Calculations on Co2FeSiGe in Pmma with optB86b-vdW (remark: doubtful: it includes the strain energy of another functional's geometry) yield an enthalpy of mixing ΔH_mix from the Pmma end members FeCo2Ge2 and FeCo2Si2 of 14.14 meV atom⁻¹.
With LDA, we obtain for PdBa4P2 in I-42d a computed largest energy gap near the Fermi level of 0.549 eV and a computed E_gap (HOMO-LUMO) of 0.549 eV.
With PBEsol, we obtain for a neutral vacancy on the Zn sublattice (site 1 of 2) in Zn3Cu2 in Fdd2 (30-atom cell, Zn-rich) (remark: doubtful) a formation enthalpy of 0.7 eV.
With HSE06, we obtain for the Cu2Ag3 (110) surface in I4/mmm (7.9 Å film) (remark: doubtful: it includes the strain energy of another functional's geometry) an E_surf of 1.0 J/m².